Calculated properties

PET-OMat-S (machine-learned potential) predicts that the (100) surface of SrScAs (P4/nmm) (10.6 Å film) has a γ_surf of 0.65 J m-2.
HSE06+D3 gives a sheet of LaHCl2 (R3m) (3 layers) a theoretical minimum direct band gap of 5.848 eV.
vdW-DF2 gives SrBa2NSb (P4/mmm, tetragonal) a volume of 34.0 Å³ per atom.
MACE-MPA-0 (machine-learned potential) gives Ta_W (q = 0) (next to 6 Se) in TaW3S3Se5 (P3m1, trigonal) (36-atom cell, μ_i = μ_i(pure element)) (remark: doubtful: it includes the strain energy of another functional's geometry) a formation energy E_f of -0.78 eV.
HSEsol predicts that a (1 0 0) slab of In2GaP2As (I-4m2, tetragonal) (6.1 Å thick film) has an ionization potential of 5.42 eV.
LDA predicts that a thin (001)-oriented layer of RhSb (t ≈ 10 Å, outermost Sb atoms replaced with Bi) has a density of states within about 0.2 eV of the Fermi energy of 0.417 states/eV per atom.
PET-MAD-S 1.6 (machine-learned potential) gives Sn2Ag3AuIn2Bi2 (P3m1) a formation energy from the elements of 0.13 eV per atom.
r²SCAN gives Cr_Cu in Cu2O (Pn-3m, cubic) (1 out of 16) a unit cell dimension a of 4.277 Å, a ⟨d⟩ from the doped site to its 2 NNs of 1.968 Å and a change in average atomic volume of 1.381 %.
r2SCAN-L predicts that NbGeTe4 (Cmc2_1, orthorhombic) has a density of states within about 0.4 eV of the Fermi energy of 0.436 states/eV per atom.
r2SCAN+SOC gives a (1 0 1) slab of WGe2 (I4/mmm, tetragonal) (15.3 Å thick film) a γ_surf of 1.47 J m-2.
HSE06 gives Cu_Ni in CoNi2Al4 (R-3m, rhombohedral) (1 out of 8) a substitution energy E_sub of 1.18 eV.
LDA predicts that Se_N in Ti2N (P-3m1, trigonal) (1 out of 9) (remark: doubtful: it includes the strain energy of another functional's geometry) has a substitution energy E_sub of 4.62 eV.
HSE06 predicts that Sb_Si (site 2 of 3) in Ca2Pt3PdSi4 (C222, orthorhombic) (1 out of 12) has a substitution energy E_sub of 0.91 eV.
HSE06 predicts that Ca3AuSn3Ge2 (P-62m, hexagonal) has a theoretical band-gap energy of 0.00 eV.
HSE06 predicts that a (1 1 0) slab of Fr2TeS2 (Cmc2_1, orthorhombic) (19.2 Å thick film) has a theoretical minimum direct band gap of 2.345 eV.
r²SCAN predicts that a neutral Se vacancy in CaFeOSe (P21) (32-atom cell) has a total magnetization of the cell of 0.000 Bohr magnetons and a max. atomic spin moment m_s of 3.200 Bohr magnetons.